Computed values

AgMgZnAlTe4 in I-4 | r2SCAN | B_0: 45 GPa
orthorhombic iron nickel silicide Fe2NiSi3 in #65 | r2SCAN | net spin moment: 0.3 μB/atom
Sc4NbC4 in C2/m | r2SCAN | volume per atom: 14 Å³ per atom
orthorhombic vanadium molybdenum nitride VMoN3 in #63 | r2SCAN | B_0: 264 GPa